* Ru in P6<sub>3</sub>/mmc, foreign Co atom on the (0001) crystal face, unreconstructed, with the A step (close-packed, with a square microfacet), on the vicinal (01-19) surface with terraces 10.5 Å wide on average, between A and B steps in turn, one Co per 8.1 Å of step, with Co in place of a step-edge Ru atom: RPBE on rescaled PBEsol geometries local magnetic moment on Co 1.5 Bohr magnetons